Computed values

monoclinic HfO2, Ca_{Hf}-Ca_{Hf} by HSE06 hybrid DFT => metastable transition level above valence band (-3/-4) 1.65 eV, metastable transition level below conduction band (-3/-4) 4.03 eV
monoclinic ZrO2 (space group P2_1/c), Ca_{Zr}-V_{O} by r2SCAN meta-GGA => metastable transition level above valence band (+1/0) -0.03 eV
sapphire (Al2O3), Y_{Al}-O_{i} by HSE06 hybrid DFT => metastable transition level above valence band (0/-1) 4.27 eV, metastable transition level below conduction band (0/-1) 3.83 eV